| Formula | Space group | Case | Method | Result |
|---|---|---|---|---|
| 1T-HfS2 | #164 | Co_i center | r2SCAN+rVV10 | distance from the Co atom to its nearest neighbour, S (charge +2) 2.50 Å; distance from the Co atom to its nearest neighbour, S (charge +1) 2.51 Å; distance from the Co atom to its nearest neighbour, S (charge -1) 2.18 Å |
| ordered ZnSe0.25S0.75 | #215 | Co_Zn center, chemically ordered alloy | r2SCAN meta-GGA | distance from the Co atom to its nearest neighbour, S (charge +1) 2.27 Å; displacement of the Co atom from the lattice site (charge +1) 0.02 Å; distance from the Co atom to its nearest neighbour, S (charge 0) 2.31 Å; displacement of the Co atom from the lattice site (charge 0) 0.01 Å; distance from the Co atom to its nearest neighbour, S (charge -1) 2.27 Å; displacement of the Co atom from the lattice site (charge -1) 0.17 Å |